Computed values

Compound & Case & Functional & Remark & Bader charge of H [e] \\
\hline
H_i in a-InGaZnO4 & charge 0, with H bonded to Zn at 1.71 Å, Zn at 2.00 Å, and 2.22 Å from the nearest O & r2SCAN meta-GGA & a learned potential made the glass & -0.15 \\